Formula  Space group  Case  Method  Remark  Result
product complex of the gas-phase reaction Ru(cyclo[CHCHCHCHN])(EtCp) + Si(OH)3(Si(OH)3) → Ru(Si(OH)3)(EtCp) + Si(OH)3(cyclo[NCHCHCHCH])  -  singlet; second reactant: a molecular model of an oxygen vacancy, which is an Si-Si bond; surface modeled: silica  PBE0-D3(BJ)//ωB97X-D3(BJ)  not checked against measurements  enthalpy relative to the separated reactants at 298 K -86.2 kJ/mol
amorphous phase of Al3O3N  -  one Ne atom  r2SCAN+rVV10  not checked against measurements; a learned potential made the glass  median over 5 cells of the minimum solution energy (relative to the free gas, negative if bound) 0.60 eV; incorporation energy with zero-point correction at the most stable site (from the free gas, negative if exothermic, median over 5 cells) 0.64 eV
wurtzite GaN  P63mc  Ca on Ga's site next to Mn on Ga's site, charge -1, spin 2, about Cs symmetry, nucleus: Mn with 4 N at 1.87 to 2.04 Å, part of the defect and with the most spin  DD-PBE0 on HSE06 geometries  not checked against measurements  ⁵⁵Mn quadrupole coupling constant CQ 44.2 MHz
amorphous In-Zn oxide (In:Zn = 5:1)  -  Zn atom (bonded to 4 O at 1.92 to 2.02 Å), defect-free, quenched sample 7  HSE06 on r2SCAN geometries  such values missed their lab check; a learned potential made the glass  ⁶⁷Zn quadrupolar coupling constant C_Q -15.5 MHz
aqueous Si–C bond cleavage in the low-k SiCOH model cluster Si(OH)F2–CH3 by H2O with the assistance of ethylenediamine  -  3 further explicit waters, etchant at 1 mol/L, associative path  r2SCAN-D4/SMD//B3LYP-D4  this method missed its lab check  Gibbs free energy of the reactant complex relative to the separated reactants at 25 °C -8.2 kJ/mol; free energy of TS1 with respect to the isolated reactants at 25 °C (Si–O formation with 2 H transfers) 29.6 kJ/mol; free energy ΔG of the reaction intermediate referenced to infinitely separated reactants (adduct, 25 °C) -6.2 kJ/mol; G_rel(TS2) at 25 °C (Si–C bond rupture and H transfer, separated reactants = 0) 122.3 kJ/mol; free energy of the product complex with respect to the isolated reactants at 25 °C -99.7 kJ/mol
B on Si's site with added H near the interface of nitrided SiO2 on 4H-SiC(11-20)  -  1.9 Å into the 4H-SiC from interface 1  HSE06 hybrid DFT  one site in one model; this method missed its lab check  isotropic C-13 hyperfine coupling of the atom with the most spin at charge state +1 90.9 MHz
reaction Ru(cymene)(tmm)* → Ru(cyclo[C(C(CH3)2)CHCHC(CH3)CHCH])(tmm)* + H* on Ru(0001) precovered with 7.5 CO per nm²  -  1.59 nm² cell, cymene: p-cymene, tmm: trimethylenemethane  harmonic transition-state theory on RPBE//rev-vdW-DF2  the barrier may be far too high, as the path may not begin at the reactant's lowest pose; any barrier to entering the layer is left out; may be too fast, as any rise to the separated fragments isn't counted  log10 of the reactive sticking coefficient at 300 °C, neglecting site blocking by the layer -40.6
clean GaAs(110) surface  -  etch step (*As)2(*AsH)GaBr → the surface without it + GaBr(g) (GaBr leaving; once the site has reacted with 1 HBr), 1.35 nm² cell  r2SCAN+rVV10  a structure isn't fully relaxed; it's only for a move to another site; the saddle may be that of another motion  out-of-plane dipole change per cell at the transition state (relative to the surface before reaction, positive outwards) 0.08 e Å
aqueous reaction SiF2NH(SiH2NH) (ring cluster model of silicon nitride) + HF2⁻ with Si–N cleavage at SiF2-NH  -  3 further explicit waters, etchant at 1 mol/L, associative path  LC-ωPBE-D3(BJ)/SMD//B3LYP-D4  this method missed its lab check; the change with temperature is unreliable; rough, as its top isn't a saddle; ωB97M-V's Si-N barriers are far below those from measured etch rates  log10 of the per-bond transition state theory rate in s⁻¹ at 80 °C in 1 M etchant 6.7
interstitial O near the interface of SiO2 on Si0.5Ge0.5(001) strained to Si  -  0.4 Å into the Si0.5Ge0.5 from interface 1, bonded to 1 Ge + 1 Si at charge 0  HSE06 hybrid DFT  one site in one model; shallow levels aren't counted; includes a wider rearrangement of the stack  q (E_VBM ≤ EF ≤ E_CBM, Si0.5Ge0.5) 0.00 e
Si  -  substitutional Sn atom adjacent to the Cl interstitial, net spin 0 μB at charge +1 and 1 μB at charge 0  DD-r2SCAN  the pair isn't bound at some charges; such values missed their lab check  Franck–Condon relaxation energy in charge state +1 after a vertical transition from charge state 0 0.14 eV; SHR in charge state +1, from the geometry of charge state 0 5.7; energy of the effective phonon mode at charge +1, 1D configuration coordinate for the +1/0 transition 24 meV; energy of the effective phonon mode at charge 0, 1D configuration coordinate for the +1/0 transition 13 meV; spectral width of the emission at T = 0 K (h⁺ capture, initial q = 0) 0.17 eV
CH3NH2 on the (111) surface of platinum  -  -  rev-vdW-DF2  this method missed its lab check  surface binding energy of the adsorbate, Eb (negative if bound) -1.44 eV; reaction energy to form it from the gases CH4, NH3 and H2 -0.40 eV